F adsorbed on clean Si(100)-p(2×2) with tilted dimers, 10.2 atoms/nm², reaction HF(g) → F(surface) + 1/2 H2(g), lateral cell area of 1.18 nm² by HSE06//r2SCAN+rVV10 (remark: r2SCAN+rVV10 missed its lab check on metals; a rebuilt layer, which a real surface needn't reach) -> mean reaction energy (from zero up to this coverage) -1.63 eV
indium gallium zinc oxide (P2/m), Hf–vacancy defect pair (Hf_{In}–V_{O}), ordered cations, In-site coordination 6 O (2.19 Å mean) and O-site coordination 3 In + 1 Zn (2.12 Å mean), magnetic moment 1 μB at charge +2 and 0 μB at charge +1, metastable structure in charge state +2 by DD-r2SCAN (remark: one charge is never the lowest (negative U); the pair isn't bound at some charges; such values missed their lab check) -> vertical emission energy if radiative (electron capture at charge +2) 0.15 eV, vertical photoionization energy (electron release from charge +1) 2.54 eV, vertical emission energy if radiative (hole capture at charge +1) 1.54 eV, vertical photoionization energy (hole release from charge +2) 3.93 eV
bare Ru(0001), C atom (in C6H14NSi; bonded to H, N and 2 C; one of 2 alike) of reacted SiH3(NiPr2) (split into C6H14NSi (on Ru) and 3 × H (on Ru)), coverage 0.99 per nm² by RPBE ΔSCF on r2SCAN+rVV10 geometries (remark: not checked against measurements; other products may be lower; the hole is probably overscreened in this small cell; a charge-transfer final state, so the main line may lie higher) -> core-level C 1s binding-energy shift (relative to C bonded to H, N and 2 C in gaseous SiH3(NiPr2), after adding the adsorbate-free surface's work function) -0.52 eV
thermal ALD of Rh on Rh(111) from Rh(Me-amd)(CO)2, then N2O, doses: 10 Pa for 2 s then 100 Pa for 10 s, with 5 s purges, Me-amd: N,N'-dimethylacetamidinate by a mean-field microkinetic model on rev-vdW-DF2 (worse than guessing on published processes) (remark: this model missed its lab check; the model has no sink for the precursor's carbon, so any that stays limits growth; self-limited growth) -> net Rh growth per cycle (300 °C) 4.1 atoms/nm²